compound & space group & system & method & remark & result & experiment \\
\hline
ordered HfSe1.5Te0.5 & No. 10 & neutral Se vacancy (V_Se) (site 3 of 3), supercell size: 24 atoms & r2SCAN+D3(BJ)-ATM & doubtful: the moment doesn't fit the electron count, so bands are partly filled on this k-mesh & calculated ε(lowest unoccupied) − ε(highest occupied) 0.000 eV & - \\
CsAgC2 & No. 131 & substitutional As impurity at the C site (As_C), 1 in every 16 substituted & DD-RSH-CAM & doubtful & calculated widest band gap in the vicinity of the Fermi level 2.138 eV & - \\
M'-gadolinium orthotantalate & - & substitutional vanadium impurity at the Ta site, 1 in every 4 substituted & HSE06 & doubtful: it includes the strain energy of another functional's geometry & energy of substitution 2.4 eV & - \\
Ca3MgPd8 & No. 160 & substitutional Ti impurity at the Ca site (Ti_Ca) (next to 3 Ca, 1 Mg and 12 Pd), 1 in every 12 substituted & mBEEF & doubtful: it includes the strain energy of another functional's geometry & energy of substitution 1.4 eV & - \\
BaIr2RhGa4 & No. 166 & - & rMS-RPBEl & - & electronic DOS in a window of about ±0.4 eV centered on the Fermi energy 0.426 states/eV per atom & - \\
MnNi3 & No. 194 & (0001) slab, 6.1 Å thick film & HSE06 & - & net spin moment 1.6 Bohr magnetons per atom & - \\
B31 nickel monosilicide & - & - & r²SCAN & - & electronic DOS in a window of about ±0.4 eV centered on the Fermi energy 0.260 states/eV per atom; Hill shear modulus 91.13 GPa; aggregate Young's modulus Y (VRH) 234.3 GPa; Poisson's ratio (Hill) 0.285; longitudinal wave speed cL in a polycrystal 7.081 km/s; vt (polycrystal) 3.880 km/s & NiSi (Pnma): Young's modulus 132 GPa (average in polycrystalline thin film) \\
LiYF4 (lithium yttrium fluoride) & No. 88 & (001) slab, 13.3 Å thick film & r2SCAN+SOC & - & E_surf 0.8 J/m² & - \\
pseudowollastonite-type strontium metasilicate & - & substitutional Na impurity at the Sr site (Na_Sr) (site 2 of 2), 1 in every 6 substituted & r2SCAN+rVV10 & - & calculated widest band gap in the vicinity of the Fermi level 5.168 eV; calculated ε(lowest unoccupied) − ε(highest occupied) 0.000 eV & - \\
Cu2ZnSiSe4 (copper zinc silicon selenide) & No. 31 & - & DD-PBE0 & - & calculated widest band gap in the vicinity of the Fermi level 1.418 eV; calculated ε(lowest unoccupied) − ε(highest occupied) 1.418 eV & band gap 2.2 eV (wurtz-stannite, 300 K, indirect) \\
MnPt5 & No. 65 & (010) slab, 11.7 Å thick film & GGA-PBEsol & - & net spin moment 0.7 Bohr magnetons per atom & - \\
ordered RuGe0.5Si0.5 & No. 225 & - & GGA-PBEsol & - & wavenumber of the lowest-lying optical phonon at the Brillouin zone centre (negative if imaginary) 189.5 cm^-1 & - \\
Ca3Cu2Zn2P4 & No. 164 & neutral Ca on the Zn site (Ca_Zn), supercell size: 44 atoms & N12-SX & - & calculated widest band gap in the vicinity of the Fermi level 0.618 eV; calculated ε(lowest unoccupied) − ε(highest occupied) 0.618 eV & - \\
Bi2PoSe2 & No. 160 & - & vdW-DF-C09 & - & Hill shear modulus 25.29 GPa; aggregate Young's modulus Y (VRH) 64.35 GPa; C11 87.73 GPa; C12 25.09 GPa; C13 34.91 GPa & - \\
CoPd2 & Immm & - & EAM (force field) & - & average volume per atom 14 Å³/atom & - \\
Tl2VCl6 & No. 225 & - & r²SCAN & - & electronic DOS in a window of about ±0.4 eV centered on the Fermi energy 0.434 states/eV per atom; spin polarisation near the Fermi level 100 %; maximum spin magnetic moment on a single atom 1.149 μB & - \\
SrSc2O4 (strontium scandate) & No. 63 & - & GGA-PBEsol & - & conduction-band effective mass 0.74 m₀ & - \\
Ba2InGa3O8 & R-3m & - & GGA-PBEsol & - & Debye temperature from elastic wave velocities 268.9 K & - \\
La2ScTe2S2 & No. 139 & neutral interstitial N (N_i), supercell size: 35 atoms & HSE06 & - & electronic DOS in a window of about ±0.4 eV centered on the Fermi energy 0.306 states/eV per atom & - \\
Cu6InSi & No. 25 & neutral Cu vacancy (V_Cu) (site 3 of 4), supercell size: 32 atoms & HSE06 & - & electronic DOS in a window of about ±0.4 eV centered on the Fermi energy 0.242 states/eV per atom & - \\
PdAuIn2 & - & (110) film, about 12 Å thick, with Sb for the outermost In & HISS & doubtful & electronic DOS in a window of about ±0.2 eV centered on the Fermi energy 0.209 states/eV per atom & - \\
In3GaSb3As & No. 6 & - & HSE06 & doubtful: the gap is so narrow that the bands may be inverted & harmonic mean of the directional hole effective masses 0.238 m₀ & - \\
Al7P3As4 & P1 & Ge substituting for As (site 4 of 4), 1 in 8 & PET-MAD-S 1.6 (machine-learned potential) & - & energy of substitution 2.1 eV & - \\
V2Ru3Zn & No. 123 & substitutional Cu impurity at the Ru site (Cu_Ru) (next to 6 Ru and 8 V), 1 in every 12 substituted & GGA-PBEsol & - & electronic DOS in a window of about ±0.4 eV centered on the Fermi energy 0.562 states/eV per atom & - \\